Q: What does PBEsol on r2SCAN+rVV10 geometries give for a freestanding (111)-oriented ZrO₂ thin film 5 cation layers thick, cut from the ferroelectric orthorhombic Pca2_1 phase (polarization along c, NH₃ adsorbed on both sides, 1 per side per 46 Å² surface cell) (remark: not checked against measurements; sensitive to the arrangement of H)?
A: The vacuum level at the polarization's positive face minus that at its negative face is -1.28 eV.